Computed values

Ni(tmeda)Cl2 adsorbed on Ni/Si-terminated NiSi(111) precovered with 2.6 H per nm², 1.54 nm² cell, tmeda: tetramethylethylenediamine by rev-vdW-DF2 (remark: this method missed its lab check on clean surfaces; an adsorbed state may be short-lived) => adsorption energy (negative if bound) -1.82 eV
In-Ga-Zn oxide (amorphous, 1:2:1 metal atomic ratio), O atom (bonded to 1 In and 3 Ga; 3.33 Å from the defect) at interstitial H (charge -1; as a hydroxyl; nearest metals Ga at 2.5 Å, Ga at 2.6 Å, Ga at 2.6 Å, Ga at 2.6 Å and In at 2.6 Å) by HSE06 on r²SCAN geometries (remark: such values missed their lab check; a learned potential made the glass; metals trap two of the electrons, and in HSE06 such forms are almost never as stable as charge +1) => quadrupole coupling C_Q of ¹⁷O 3.88 MHz
the reaction CH3CHCHC* → CH2CHCHC* + H* on N/Ti-terminated TiN(100) by rev-vdW-DF2 => C-H distance in the transition state (breaking bond) 1.51 Å, magnitude of the transition state's imaginary frequency (rigid slab) 1192 cm-1, net Bader charge on the adsorbate in the transition state -0.24 e, zero-point correction to the forward barrier -0.10 eV
non-crystalline InGaZnO4, O atom (neighbours Ga at 1.93 Å (which has 5 O), Zn at 2.15 Å (4 O), In at 2.23 Å (6 O), In at 2.23 Å (4 O); 2.47 Å from the defect) at an O vacancy (charge +2; the missing O was bonded to 1 In, 1 Ga and 1 Zn; nearest metals Ga at 2.1 Å, Zn at 2.1 Å, In at 2.5 Å, Ga at 3.0 Å and Zn at 3.4 Å), 1 eV broadening, energy scale calibrated to ZnO's measured peak by r²SCAN with a full core hole (remark: such values missed their lab check; a learned potential made the glass) => onset of the O K-edge absorption (where the cross-section reaches 0.25 Mb) 531.80 eV, centroid of the O K-edge absorption (over 528 to 548 eV) 538.42 eV, peak energy of the O K-edge absorption (1st of 4 peaks) 533.3 eV, peak energy of the O K-edge absorption (2nd of 4 peaks) 535.2 eV, peak energy of the O K-edge absorption (3rd of 4 peaks) 540.0 eV, peak energy of the O K-edge absorption (4th of 4 peaks) 544.8 eV
an isolated pair of neutral Mg and Ru atoms, lowest electronic state found, relative to the separate atoms by scalar-relativistic LDA (remark: not checked against measurements) => interaction energy (1.1 Å apart) 55.17 eV, interaction energy (1.2 Å apart) 34.67 eV, interaction energy (1.3 Å apart) 22.03 eV, interaction energy (1.4 Å apart) 14.17 eV, interaction energy (1.5 Å apart) 8.717 eV, interaction energy (1.6 Å apart) 5.181 eV
gaseous C6F6, name: hexafluorobenzene by ωB97M-V//ωB97X-D3(BJ) (remark: not checked against measurements) => anion vertical detachment energy 1.46 eV
YPb2 [Cmcm, No. 63], r2SCAN structure, axes c < a < b by hybrid DFT (HSE06) => product ρλ of resistivity and mean free path (constant mean free path, along a) 17.3 ×10⁻¹⁶ Ω m², product ρλ of resistivity and mean free path (constant mean free path, along b) 19.3 ×10⁻¹⁶ Ω m², product ρλ of resistivity and mean free path (constant mean free path, along c) 11.4 ×10⁻¹⁶ Ω m², product ρλ of resistivity and mean free path (constant mean free path, from the conductivity's mean over directions) 15.2 ×10⁻¹⁶ Ω m²
interstitial O in amorphous In-Ga-Zn oxide (In:Ga:Zn = 1:3:2), at a site where it rests at charge 0 as a peroxide ion, with O bonded to Ga at 1.87 Å, Zn at 2.06 Å, Zn at 2.44 Å, and O bonded to Zn at 1.94 Å, Zn at 1.99 Å by DD-PBE0 (remark: a learned potential made the glass; not checked against measurements, and a related check on crystals missed; a single hole may be bound too weakly; one site in one model) => transition level below conduction band (0/-1) 0.83 eV, transition level below conduction band (-1/-2) 2.29 eV, transition level above valence band (0/-1) 3.15 eV, transition level above valence band (-1/-2) 1.69 eV
star-C4 adsorbed on Si-terminated TaSi2(10-12), star-C4: three bare carbon atoms around a fourth by RPBE//rev-vdW-DF2 (remark: the same calculation in rev-vdW-DF2 missed its lab check) => formation energy (against CH4(g) and H2(g)) 7.21 eV
aluminium (Al) [Fm-3m, No. 225], under a constant hydrostatic tension of 2 GPa, in tension along [100], other stresses relaxed, stress and strain counted from the hydrostatic state by RPBE (remark: past the first instability in r2SCAN) => true tensile stress (at 35% tensile strain) 9.89 GPa, true tensile stress (at 37.5% tensile strain) 9.80 GPa, true tensile stress (at 40% tensile strain) 9.64 GPa
gas-phase SnCl4 + AlH3 ligand-exchange product complex before dissociation into SnHCl3 and AlH2Cl, singlet by ωB97X-D3(BJ) => Al-Cl distance (bond that the reaction forms) 2.18 Å, Al-Cl Mayer bond order (bond that the reaction forms) 0.87
clean, unfunctionalized surface of amorphous Al2O3, reaction O-[C4H12NSi]* + HfCl4 → O-HfCl3* + [C4H12NSi]Cl* at a full inhibitor layer of (dimethylamino)trimethylsilane (bound by SiMe3(NMe2) → SiC4H12N* + CH3*; 0.9 per nm²), 1.11 nm² cell by optB88-vdW//r²SCAN+rVV10 (remark: not checked against measurements; from a constrained structure, not a true saddle; one patch of a glass that a learned potential made) => transition-state energy (relative to the separated reactants) 0.04 eV, activation barrier (from the adsorbed state) 2.40 eV
GaN (10-10) face with all top gallium sites singly occupied by NH2 and all top nitrogen sites singly occupied by hydrogen, surface N atom (bonded to 2 H and Ga, and to Mo of the adsorbate; 0.2 Å above the adsorbate-free surface's top heavy atom) beside the adsorbed product of the step N-H* + MoO2Cl2 → N-MoO2Cl* + HCl, coverage 1.01 per nm² by PBEsol ΔSCF on r²SCAN+rVV10 geometries (remark: its lab check passed, but had no case like this; the product may have lower forms) => core-level N 1s binding energy (from the vacuum level of the adsorbate-free surface, calibrated to one measured line) 402.81 eV, core-level N 1s binding-energy shift (relative to the substrate's own line) 1.57 eV
HCN adsorbed on Co/Si-terminated CoSi2(110) by rev-vdW-DF2 => zero-point energy change on adsorption 0.07 eV, net Bader charge on the adsorbate -1.60 e, work function change on adsorption (one adsorbate per 1.21 nm²) -0.06 eV, highest harmonic wavenumber of the adsorbate 2935 cm-1
Al3Zr [I4/mmm], 0.2 at.% excess Zr, D023 structure by RPBE + dilute-defect thermodynamics (remark: the same calculation in r2SCAN missed its lab check on diffusion in compounds) => effective activation energy at 300 °C of diffusion by the Al vacancy, formation plus migration (in the basal plane) 1.96 eV, effective activation energy at 300 °C of diffusion by the Zr vacancy, formation plus migration (in the basal plane) 5.79 eV, effective activation energy at 300 °C of diffusion by the Zr antisite-vacancy pair, formation plus migration (in the basal plane) 2.08 eV, effective activation energy at 300 °C of diffusion by the Al interstitial, formation plus migration (in the basal plane) 3.27 eV, effective activation energy at 300 °C of diffusion by the Zr interstitial, formation plus migration (in the basal plane) 3.96 eV
clean Si0.75Ge0.25(001)-(2×1) with a_in-plane = a_Si (ε = −1.0%), reaction Al (adatom) + Si (top layer) → Al (top layer) + Si (adatom) (an adatom's exchange into the top layer), 2.36 nm² cell by r²SCAN+rVV10 (remark: not checked against measurements; one random arrangement of the alloy) => activation barrier 1.37 eV, reverse barrier 1.11 eV
amorphous SiO2 film surface with an areal OH density of 4.1/nm², reaction O-H* + RuO4 → O-RuO3(OH)* at a full inhibitor layer of butyltrihydroxysilane (bound by Si(nBu)(OH)3 + H* → SiC4H11O2* + H2O; 2.8 per nm²), less one molecule per cell,, 1.45 nm² cell by r²SCAN+rVV10 (remark: one patch of a glass that a learned potential made; the slab has a lower form) => reacting H-O distance at the transition state (shorter of two) 1.13 Å, reacting H-O distance at the transition state (longer of two) 1.30 Å, reacting Ru-O distance at the transition state 2.32 Å
amorphous In-Ga-Zn oxide (In:Ga:Zn = 1:1:2), O atom (bonded to 2 In, 1 Ga and 1 Zn; 3.86 Å from the defect) at interstitial H (charge -1; as H on metal; nearest metals Zn at 1.7 Å, Zn at 1.7 Å, Zn at 2.7 Å, In at 2.9 Å and Zn at 3.0 Å) by LAK on r²SCAN geometries (remark: such values missed their lab check; a learned potential made the glass; usually not the lowest form at this charge) => quadrupole coupling C_Q of ¹⁷O -2.86 MHz
β-Si3N4(0001) with 6.0 OH/nm² and 6.0 NH/nm², tricarbonyl(2,3-dimethylbutadiene)ruthenium adsorbed, 1.50 nm² cell by r²SCAN+rVV10 (remark: not checked against measurements; the slab has a lower form) => molecular adsorption energy (negative if bound) -0.69 eV
the reaction CH3C(CH)CH* → CH3CCH* + CH* on Mo(110) by rev-vdW-DF2 => C-C distance in the transition state (breaking bond) 1.88 Å, magnitude of the transition state's imaginary frequency (rigid slab) 359 cm-1, net Bader charge on the adsorbate in the transition state -1.69 e, zero-point correction to the forward barrier -0.05 eV
the gas-phase dissociation TiFCl → TiF + Cl by B2GP-PLYP-D3(BJ)//ωB97X-D3(BJ) (remark: not checked against measurements) => bond dissociation energy at 0 K 5.00 eV
gas-phase reaction Zr(N(CH3)2)4 + SiH3OH → Zr(N(CH3)2)3(OSiH3) + HN(CH3)2, second reactant: a molecular model of a lone silanol, in its smallest model; surface modeled: silica by PW6B95-D3(BJ)//ωB97X-D3(BJ) (remark: not checked against measurements) => reaction enthalpy at 298 K -97.3 kJ/mol
calcium- and tantalum-codoped wurtzite AlN, with 8.33% and 4.17% of cation sites occupied, respectively, stress-free, one quasi-random Al42Ca4Ta2N48 cell by DFT (r2SCAN) => longitudinal sound speed along c at open circuit 9.53 km/s
B_Al–O_N pair at the 180° (10-10) domain wall in wurtzite AlN, the zigzag inversion boundary IDB*, charge +1, defect at (0.333, 0.667, 0) and (-0.333, 0.333, 0) of the non-polar parent's cell, one defect per 93 Å² of wall, wall moving held flat by r²SCAN+rVV10 (remark: not checked against measurements; uncorrected for its images' field, which can attract the wall) => highest overall climb for the wall to pass the defect (easier direction) 3.501 eV, highest overall climb for the wall to pass the defect (harder direction) 3.616 eV